Simulation summary

Q: What does DFT-PBEsol give for MgZn₃S₃Se(11-20) surface in P3m1, #156 (5.8 Å slab)?
A: The ionization potential is 6.00 eV.

Task: estimate the DFT-PBEsol result for a (100) surface slab of Cs₂MoOF₅ (~10 Å thick ({110} of the parent cubic lattice)).
Answer: ionization potential 4.25 eV

Task: estimate the r2SCAN+rVV10 result for a sheet of PtTeCl2 in P-1 (4 layers).
Answer: ionization potential 7.04 eV

Q: What does DFT-r2SCAN give for Hg₂SeTe(100) surface in P-4m2, #115 (11.2 Å slab)?
A: The ionization potential is 5.18 eV.

Task: estimate the WC result for TlCO₂H(001) surface in Pnna, #52 (11.7 Å slab).
Answer: ionization potential 6.21 eV

Q: What does rev-vdW-DF2 give for RuPSe(010) surface in P2₁/c, #14 (11.8 Å slab)?
A: The ionization potential is 4.96 eV.

Q: What does DFT-PBEsol give for a (11-20)-oriented surface of pilsenite (Bi₄Te₃) in R-3m, #166 (9.0 Å slab)?
A: The ionization potential is 4.18 eV.

Task: estimate the DFT (LDA) result for a sheet of Li2PtBr6 in P-31m (1 layer).
Answer: ionization potential 7.26 eV

Q: What does DFT-r2SCAN give for a (001)-oriented surface of Cu₃Nb₂O₈ (copper niobium oxide) in P-1, #2 (11.5 Å slab) (remark: not the ground state)?
A: The ionization potential is 7.55 eV.

Q: What does r2SCAN+rVV10 give for a sheet of W2Se3Te in Pm (1 layer) (remark: doubtful)?
A: The ionization potential is 5.29 eV.

Q: What does vdW-DF-cx give for the (100) surface of Sr5N2Se2 in C2/m (11.5 Å film)?
A: The ionization potential is 2.75 eV.

Task: estimate the DFT-PBEsol result for a (001)-oriented surface of BiAlTe₃ (bismuth aluminum telluride) in P2₁/m, #11 (21.4 Å slab).
Answer: ionization potential 4.07 eV

Task: estimate the rVV10 result for a nanosheet of AuTlBr₄ (gold thallium bromide) in C2/m, #12 (thickness 1 layer).
Answer: ionization potential 6.65 eV

Task: estimate the DFT-r2SCAN result for YAgOSe(11-20) surface in R-3m, #166 (9.9 Å slab).
Answer: ionization potential 5.17 eV

Task: estimate the v2-sregTM result for a (100) surface slab of ScIn₄N₅ (scandium indium nitride) (~7 Å thick ({310} of the parent cubic lattice), outermost In replaced by Y).
Answer: ionization potential 3.44 eV

Q: What does DFT-r2SCAN give for BaAuSbTe₃(010) surface in P2₁/m, #11 (8.9 Å slab)?
A: The ionization potential is 4.50 eV.

Task: estimate the DFT-HSE06 result for a (010)-oriented surface of Rb₂NaMnO₄ (rubidium sodium manganese oxide) in P2₁/m, #11 (11.9 Å slab).
Answer: ionization potential 5.18 eV

Task: estimate the TPSS result for a (010)-oriented surface of KCl₂ (potassium chloride) in C2/m, #12 (8.6 Å slab).
Answer: ionization potential 6.00 eV

Task: estimate the DFT-PBEsol result for the point defect V_O⁰ (next to 1 Ge and 2 Pd) in a sheet of Pd₂GeO₆ (supercell of 27 atoms) (remark: doubtful).
Answer: ionization potential 7.36 eV

Task: estimate the DFT (LDA) result for a (010)-oriented surface of AgGaTe₂ (silver gallium telluride) in P2₁/c, #14 (4.1 Å slab).
Answer: ionization potential 5.56 eV

Task: estimate the DFT-PBEsol result for a sheet of LuScS2Br2 (remark: doubtful).
Answer: ionization potential 6.67 eV

Q: What does DFT-HSE06 give for Ge(100) surface in P4₂/mnm, #136 (11.2 Å layer with hydrogen surface passivation)?
A: The ionization potential is 5.39 eV.

Task: estimate the DFT-HSE06 result for a (100)-oriented surface of BaCaCdAs₂ (barium calcium cadmium arsenide) in Cmc2₁, #36 (6.6 Å slab).
Answer: ionization potential 4.02 eV

Task: estimate the r2SCAN+rVV10 result for a nanosheet of ZrOTe in P4/nmm, #129 (thickness 1 layer).
Answer: ionization potential 5.50 eV